Calculated properties

an As dangling bond (backed by one Al, one Ga and one In) near the interface of Al2O3 on As-terminated In0.5Ga0.5As(001), 1.0 Å into the In0.5Ga0.5As from interface 2, the lower As-terminated (001) face of In0.5Ga0.5As against Al2O3, total charge 0, reaction: As-H + H′2 → As-H′ + HH′ | hybrid DFT (HSE06) (remark: one path at one site in one model; an end point may not be fully relaxed; the path dips below its end; not checked against measurements) | reaction energy (final less initial state): 0.00 eV